{"formula": "Rb2PoCl6", "sg": "I4/m", "case": "Te substituting for Po, 1 in 4", "xc": "GGA-PBEsol", "remark": "doubtful: the cell isn't fully relaxed", "ΔE_sub [eV]": 0.55}
{"formula": "BN", "sg": "F-43m", "case": "Pt substituting for B, 1 in 27", "xc": "mBEEF", "remark": "doubtful: differences from other cells or methods may come from unequal k-meshes, smearings or other settings", "largest single-site spin moment (m_max) [μB]": 1.308}
{"formula": "Ti4MoSi3", "sg": "Cmmm, orthorhombic", "case": "neutral titanium-site vacancy, 32-atom cell", "xc": "r²SCAN+D3(BJ)", "average DOS within approximately ±0.4 eV of the Fermi level [states/eV per atom]": 0.668}
{"formula": "ZrInTe", "sg": "P4/nmm, tetragonal", "xc": "LDA", "average DOS within approximately ±0.4 eV of the Fermi level [states/eV per atom]": 0.576}
{"formula": "Ti3Ta3C4Si2", "sg": "P-3m1, trigonal", "case": "neutral silicon-site vacancy, 48-atom cell", "xc": "HSE12", "average DOS within approximately ±0.4 eV of the Fermi level [states/eV per atom]": 0.265}
{"formula": "Mg3Ta2TiOs6", "sg": "Cmmm, orthorhombic", "xc": "PET-MAD-S 1.6 (machine-learned potential)", "ΔH_f [eV atom⁻¹]": -0.27}
{"formula": "manganese ditelluride (MnTe2)", "sg": "Cmcm, orthorhombic", "case": "neutral tellurium-site vacancy, 24-atom cell", "xc": "HSE06", "net spin magnetic moment per cell [μB]": 0.040, "largest single-site spin moment (m_max) [μB]": 4.157}
{"formula": "ScRuAl5", "sg": "P4/mmm, tetragonal", "case": "substitutional cobalt impurity at the ruthenium site, 1 in 4", "xc": "GGA-PBEsol", "remark": "doubtful", "ΔE_sub [eV]": 0.10}
{"formula": "La2Ir2RhHg", "sg": "C2/m, monoclinic", "xc": "r²SCAN", "density [g/cm^3]": 13.26, "nearest-neighbor distance averaged over all atoms [Å]": 2.881, "lattice parameter a [Å]": 9.376, "unit-cell edge length b [Å]": 5.636, "c-axis lattice parameter [Å]": 5.439, "lattice parameter β (conventional cell) [°]": 122.7}
{"formula": "W2P3", "sg": "C2/m, monoclinic", "case": "(001)-oriented surface, 7.6 Å film", "xc": "EV93", "average DOS within approximately ±0.2 eV of the Fermi level [states/eV per atom]": 0.610}
{"formula": "InAlBP3", "sg": "P3m1, trigonal", "case": "(11-20)-oriented surface, 9.3 Å film", "xc": "HSE06", "nearest-neighbor distance averaged over all atoms [Å]": 2.186, "distance between the top and bottom atomic planes of the slab [Å]": 8.682, "shortest interatomic distance d_min [Å]": 1.910}
{"formula": "Hf4TaSe10", "sg": "C2/m, monoclinic", "case": "neutral copper interstitial, 30-atom cell", "xc": "HSE06+D3(BJ)", "remark": "doubtful: the cells may differ in a second way, such as a distortion that only some of them made, so their differences needn't come from the stated change", "average DOS within approximately ±0.4 eV of the Fermi level [states/eV per atom]": 0.144}